DFT results

With HSE06, we obtain for interstitial Fe in 4H-SiC [P63mc] (4H polytype, neutral, 2 unpaired electrons) (remark: from a small supercell, whose images affect the defect strongly) a distance from Fe to Si (the 3 nearest Si) of 2.23 Å, a stretching force constant between Fe and Si (the 3 nearest Si) of 7.7 eV/Å², a distance from Fe to Si (the 4th nearest Si) of 2.29 Å, a stretching force constant between Fe and Si (the 4th nearest Si) of 3.9 eV/Å², a distance from Fe to Si (the 5th to 6th nearest Si) of 2.30 Å and a stretching force constant between Fe and Si (the 5th to 6th nearest Si) of 4.3 eV/Å².